r2SCAN meta-GGA run on thortveitite-type O7Si2Y2, (010) surface, Y termination above 2 O, from the bulk band edges finished: EA = 0.07 eV
r2SCAN meta-GGA run on triclinic B6Ba3Ge2O16 [P-1, #2], (011) surface, O termination above O and B, from the bulk band edges finished: ionization energy = 6.74 eV
r2SCAN meta-GGA run on tetragonal Li2Sr3 [P42/mnm, #136], (001) surface, Li termination above Sr finished: work function φ = 2.74 eV
r²SCAN+rVV10 with HSE06 band edges run on monoclinic Ag2In2SSe3 [C2, #5], F-on-S substitution, in the growth that favours it most (remark: further charges may be stable) finished: defect formation energy at mid-gap = 1.08 eV